α-quartz SiO2 (space group P3221), As on Si's site next to Sn on Si's site, charge 0, spin 1/2, about C1 symmetry, nucleus: As with 4 O at 1.74 to 1.83 Å, part of the defect and with the most spin / HSE06 hybrid DFT (remark: this charge is never the stable one; the isotropic part lacks core polarization; in a test radical the isotropic part was over 25% off the all-electron value) / arsenic-75 hyperfine tensor eigenvalue with the smallest absolute value 4040 MHz / intermediate-magnitude principal value of the ⁷⁵As hyperfine tensor 4080 MHz / ⁷⁵As hyperfine principal component A_zz (largest in magnitude) 4357 MHz
zinc-blende GaAs, complex of a gallium-on-arsenic antisite defect and a gallium-on-arsenic antisite defect, charge 0, spin 1, about Cs symmetry, nucleus: As with 4 Ga at 2.45 to 2.48 Å, 3.92 Å from the atom with the most spin, mean of 2 alike / HSE06 hybrid DFT (remark: the ground state is unsure; the isotropic part lacks core polarization; in a test radical the isotropic part was over 25% off the all-electron value) / arsenic-75 hyperfine tensor eigenvalue with the smallest absolute value 12.5 MHz / intermediate-magnitude principal value of the ⁷⁵As hyperfine tensor 13.0 MHz / ⁷⁵As hyperfine principal component A_zz (largest in magnitude) 33.7 MHz